Task: estimate the r2SCAN+rVV10 result for one Ru adatom on strained Mo(110) (εxx = εyy = +3%) (remark: this method missed its lab check on metal adatoms).
Answer: ΔE_ads from the free atom (negative = exothermic) -6.275 eV

Task: estimate the r2SCAN+rVV10 result for one Xe atom on free-standing monolayer h-BN with a triangular nine-atom hole (six B and three N) whose 9 rim atoms each carry one H (at the TS for diffusion through the layer).
Answer: substrate deformation energy 0.20 eV and total magnetic moment μ_tot (spin contribution) 0.00 μB

Task: estimate the ωB97M(2)//PBE0-D3(BJ) result for the gas-phase reaction SnMe3(NHtBu) → SnMe3 + NHtBu (remark: not checked against measurements).
Answer: bond dissociation enthalpy, ΔH_298 306.9 kJ mol⁻¹

Task: estimate the r2SCAN+rVV10 result for the reaction SiF4(g) → SiF3* + F* (dissociative adsorption) at the two atoms of one dimer (bare Si and bare Si) on otherwise Cl-covered Si(001)-2×1 (2.36 nm² cell).
Answer: length of the new Si-Si bond in the product 2.33 Å and length of the newly formed F–Si bond in the product 1.60 Å

Task: estimate the r2SCAN with a full core hole result for an O atom (neighbours Zn at 1.95 Å (which has 4 O), Zn at 1.95 Å (4 O), Zn at 2.02 Å (4 O), Zn at 2.04 Å (4 O); 3.45 Å from the defect) at an O vacancy (charge 0; the missing O was bonded to 1 In, 1 Ga and 1 Zn; nearest metals Zn at 1.4 Å, Ga at 1.7 Å, In at 1.9 Å, Zn at 2.8 Å and Zn at 3.4 Å) in underdense amorphous InGaZnO4 of density 5.53 g/cm³ (broadened by 1 eV, energy scale aligned to the experimental peak of ZnO) (remark: such values missed their lab check; a learned potential made the glass).
Answer: X-ray absorption onset E_onset at the O K edge (0.25 Mb criterion) 532.16 eV, O K-edge XAS centroid (528–548 eV) 538.62 eV, 1st peak energy in O K-XANES (of 4 peaks) 534.1 eV, O K-edge absorption peak energy (2nd of 4 peaks) 536.7 eV, O K-edge photoabsorption peak location (no. 3 of 4) 539.1 eV and X-ray absorption peak energy Ep (O K edge, 4th of 4 peaks) 544.2 eV

Q: What does DFT-r2SCAN give for C on O's site next to C on Si's site in α-quartz SiO2 [P3221] (charge +1, C1 symmetry, local vibrational mode: the 3rd highest of 3) (remark: its lab check passed, but had no case like this; may lie within the host's longitudinal optical band)?
A: The harmonic vibrational frequency shift on substituting ¹³C for both ¹²C atoms of the defect is -19.6 cm^-1 and the harmonic wavenumber shift Δν for ¹⁸O-for-¹⁶O substitution at one oxygen atom 1.35 Å from the defect's carbon is -25.7 cm^-1.

Task: estimate the ωB97M-V//ωB97X-D3(BJ) result for the gas-phase ion-pair formation e⁻ + SiN → Si⁻ + N⁺ + e⁻ (parent molecule: silicon mononitride) (remark: not checked against measurements; unsure, as CCSD(T) disagrees).
Answer: thermodynamic threshold energy at 0 K 17.83 eV

Task: estimate the PBEsol ΔSCF on r2SCAN+rVV10 geometries result for an N atom (bonded to H and 2 C) of intact adsorbed imidazole on a-Al2O3 (7.2 OH/nm²) (coverage = 0.90/nm2) (remark: not checked against measurements; one small patch, and a learned potential made the glass; the surface is metastable, as it has a lower form).
Answer: core-level N 1s binding-energy shift (relative to N bonded to H and 2 C in gaseous imidazole) 0.58 eV

Q: What does r2SCAN+rVV10 give for barium-doped HfO2, antipolar orthorhombic phase (Pbca), 3.12% of cation sites doped, 1.56% of oxygen sites vacant as compensation (epitaxially strained to the (111) plane of the polar phase at -2% biaxial strain, in its own lowest-energy orientation, single Hf31BaO63 SQS) (remark: not checked against measurements)?
A: The energy difference from the polar Pca2_1 film, E − E_film(Pca2_1) is -32.4 meV per formula unit.

Q: What does DFT-HSE06 give for a-In2O3 containing one excess H2O as molecular water or two hydroxyls (at a site beside a void where it rests at charge 0 as two hydroxyls, with O bonded to In at 2.15 Å, In at 2.17 Å, In at 2.19 Å, and O bonded to In at 2.14 Å, In at 2.17 Å) (remark: a learned potential made the glass; not checked against measurements, and a related check on crystals missed; one site in one model)?
A: The ΔE(molecule → 2 OH) is -0.95 eV.

Q: What does PBEsol on r2SCAN+rVV10 geometries give for a free-standing HfO2 slab (parent phase: polar orthorhombic Pca21, orientation: (100), cation layers: 6) (bulk P along [001], H2O surface density of 1 per 25 Å² on each of the two faces) (remark: the same calculation in r2SCAN+rVV10 missed its lab check)?
A: The surface energy γ (mean of both faces, relative to the crystal and free H2O at 0 K) is 0.38 J/m^2 and the E_ads per H2O on the clean slab (negative if exothermic) is -1.983 eV.

Task: estimate the DFT-r2SCAN result for N on O's site in alpha-quartz GeO2 [P3121] (in its lowest form at each charge) (remark: not checked against measurements).
Answer: relaxation volume ΔV_rel of the 0 charge state 1.7 Å3

Task: estimate the BEEF-vdW on rescaled rev-vdW-DF2 geometries result for interstitial F in the subsurface of Si-terminated NiSi2(111) (F coverage of 2.0 atoms/nm², most favorable site at most 2.58 Å beneath the surface) (remark: the same calculation in rev-vdW-DF2 missed its lab check on pure metals).
Answer: formation energy of absorbed fluorine from HF(g) with ½ H2(g) as byproduct (negative means exothermic) 2.15 eV and energy with respect to surface-adsorbed F 3.67 eV

Q: What does ωB97M-V//ωB97X-D3(BJ) give for gaseous Fe(CO)3(NMe3) (name: tricarbonyl(trimethylamine)iron) (remark: spin-contaminated)?
A: The weight of Fe-centered 3d orbitals in the relaxed anion's excess-electron orbital is 57 %, the weight of C-centered 2p orbitals in the relaxed anion's excess-electron orbital is 22 %, the weight of O-centered 2p orbitals in the relaxed anion's excess-electron orbital is 11 %, the proportion of the additional electron's orbital in the relaxed negative ion not described by the free atoms' occupied shells is 5 % and the root-mean-square (RMS) radius of the orbital occupied by the extra electron in the geometry-optimized anion is 1.7 Å.

Q: What does r2SCAN on r2SCAN+rVV10 geometries give for a free-standing ZrO2 slab (parent phase: polar orthorhombic Pca21, orientation: (011), cation layers: 8) (polar axis [001], F-substituted surfaces, 2 O per 38 Å² on each face exchanged for 2 F apiece) (remark: not checked against measurements; includes the effect of the field from its faces' net charge; it may have no barrier to the lower form; only metastable)?
A: The slab excess energy over the bulk crystal and isolated HF and H2O at 0 K, divided by the combined area of both faces is -0.371 J/m^2 and the formation energy relative to bulk monoclinic P21/c and gas-phase HF and H2O at 0 K is -59.7 meV per cation.

Q: What does LAK on r2SCAN geometries give for a Ga atom (bonded to 5 O at 1.85 to 2.11 Å) in amorphous Ga2O3 (defect-free quenched configuration #1) (remark: such values missed their lab check; a learned potential made the glass)?
A: The ⁷¹Ga quadrupolar coupling constant C_Q is -21.3 MHz.